DFT results

crystal  space group  system  method  ρ(300 K) [uOhm cm]
SrNiAlGe2  I4mm  -  r²SCAN  17.8
Zr5C2N3  P-6m2  -  GGA-PBEsol  64.0
Mg2Sn  P63/mmc  at the lattice parameters of Mg2Ga  r²SCAN  7.8
V3CN2  Amm2  -  r²SCAN  26.3